hexagonal Cl3 Cs1 Ti1 (P6$_{3}$/mmc) ((0001) in-plane biaxial strain of -1.5%) was studied in r²SCAN (remark: doubtful), where its net magnetization equals 0.40 μB per atom.